Calculations on orthorhombic VPd in Pnma, no. 62 with GGA-PBEsol yield a lattice constant a of 9.217 Å, a lattice constant b of 4.342 Å, a lattice constant c of 5.463 Å, a density of 9.560 g/cm³, a mean distance to the nearest neighbour of 2.620 Å and a shortest distance between two atoms of 2.597 Å. With r2SCAN meta-GGA, we obtain for a neutral Nb-on-Mo antisite defect (NbMo) (next to 3 C and 3 N) in hexagonal NbMo<sub>3</sub>C<sub>2</sub>N<sub>2</sub> in P-6m2, no. 187 (32-atom supercell) a mean outward shift of the defect site's first shell of neighbours of 0.022 Å and a largest shift of a host atom of 0.029 Å. With HSE06 hybrid DFT, we obtain for a tetragonal Hf<sub>4</sub>CN(110) slab in I4<sub>1</sub>md, no. 109 (slab thickness = 5.3 Å) a density of states within about 0.2 eV of the Fermi level of 0.545 states/eV per atom. With optB88-vdW, we obtain for hexagonal LaPtAs in P6<sub>3</sub>/mmc, no. 194 a density of states within about 0.4 eV of the Fermi level of 0.367 states/eV per atom. With rev-vdW-DF2, we obtain for a rhombohedral MgZn<sub>4</sub>S<sub>3</sub>Te<sub>2</sub>(11-20) slab in R3m, no. 160 (slab thickness = 8.0 Å) an electron affinity of 3.8 eV. Calculations on a neutral La interstitial (La<sub>i</sub>) in orthorhombic La<sub>2</sub>Te<sub>5</sub> in Cmcm, no. 63 (28-atom supercell) with r2SCAN+D3(BJ) (remark: doubtful: the cell, or its vacuum, may be too small for this result) yield a density of states within about 0.4 eV of the Fermi level of 0.256 states/eV per atom. Calculations on monoclinic Ti<sub>3</sub>InN in C2/m, no. 12 with PET-OMAD-S (machine-learned potential) (remark: without LO-TO splitting) yield a highest zone-center phonon frequency of 624 cm-1. Calculations on cubic YSn<sub>3</sub> with GGA-PBEsol yield a density of states within about 0.2 eV of the Fermi level of 0.550 states/eV per atom and a mean Fermi velocity of 7.360 10⁵ m/s. Calculations on tetragonal TaCoAl<sub>5</sub> in P4/mmm, no. 123 with PBEsol+DMFT yield a largest lasting moment of a d shell in the paramagnet of 0.076 μB and a largest instantaneous moment of a d shell of 1.289 μB. With PET-OMat-S (machine-learned potential), we obtain for monoclinic Ta<sub>12</sub>MoW<sub>5</sub> in Cm, no. 8 (mid pair) an interaction energy of the pair (negative for attraction) of 0.002 eV. Calculations on a tetragonal Ca<sub>3</sub>W<sub>2</sub>N<sub>6</sub>(101) slab in I4/mmm, no. 139 (slab thickness = 3.8 Å) with HISS+SOC yield a calculated smallest direct gap of 3.440 eV. With r2SCAN+D3(BJ), we obtain for a neutral Se vacancy (site 2 of 4) in SnPt2S2Se4 in Cm (36-atom cell, from the pure elements) a formation energy of 2.2 eV. With GGA-PBEsol, we obtain for orthorhombic V<sub>2</sub>TaNbO<sub>8</sub> in Cmm2, no. 35 a density of states within about 0.4 eV of the Fermi level of 0.362 states/eV per atom, a spin polarisation near the Fermi level of 84.78 % and a largest spin moment on one atom of 1.671 μB. With r2SCAN+D3(BJ)-ATM, we obtain for Nb substituting for V (site 1 of 9) in V9Te8 in P1 (1 in 18) a density of states within about 0.4 eV of the Fermi level of 0.603 states/eV per atom. Calculations on trigonal BaSrPt<sub>2</sub>Ga<sub>2</sub> in P-3m1, no. 164 with PET-OMAD-S (machine-learned potential) yield a shear modulus (Hill average) of 16.26 GPa, a Young's modulus (Hill average) of 44.70 GPa, an elastic constant C11 of 107.3 GPa, an elastic constant C12 of 79.65 GPa, an elastic constant C13 of 41.61 GPa and an elastic constant C33 of 54.89 GPa. With DD-r2SCANH, we obtain for vacancy-ordered double perovskite rubidium hexachlorotitanate(IV) in Fm-3m, no. 225 a calculated band gap of 5.2 eV. With SG4, we obtain for a neutral H interstitial defect (H<sub>i</sub>) in orthorhombic Zr<sub>3</sub>AuC in Cmcm, no. 63 (30-atom simulation cell, with respect to the elemental phases) (remark: doubtful: it includes the strain energy of another functional's geometry) a formation energy of -0.9 eV. Calculations on monoclinic Zr<sub>3</sub>Ru<sub>2</sub>Si<sub>4</sub> in C2/m, no. 12 with PET-MAD-S 1.6 (machine-learned potential) yield a volume of 16 Å³/atom. Calculations on a hexagonal La<sub>2</sub>PtSe(11-20) slab in P6<sub>3</sub>/mmc, no. 194 (slab thickness = 4.1 Å) with PET-OMAD-S (machine-learned potential) yield a surface energy of 0.8 J/m2. With rev-vdW-DF2, we obtain for a 2D sheet of trigonal PbB<sub>2</sub>O<sub>3</sub>F<sub>2</sub> in P31m, no. 157 (1-layer) (remark: doubtful) an ionization energy of 11.0 eV. Calculations on tetragonal Nb₄TaAlMo₂ in No. 123 with r2SCAN meta-GGA yield a density of states within about 0.4 eV of the Fermi level of 0.745 states/eV per atom. With GGA-PBEsol, we obtain for an orthorhombic TiTa<sub>6</sub>W<sub>5</sub>(001) slab in Immm, no. 71 (slab thickness = 13.6 Å) a surface energy of 3.1 J/m2. Calculations on a tetragonal Ca<sub>4</sub>InSb(101) slab in P4/mmm, no. 123 (slab thickness = 4.3 Å) with GGA-PBEsol yield a calculated band gap of 0.2 eV. Calculations on C-site N (NC) in rhombohedral Pb<sub>2</sub>CGe in R3m, no. 160 (25% N substitution) with GGA-PBEsol yield a density of states within about 0.4 eV of the Fermi level of 0.333 states/eV per atom.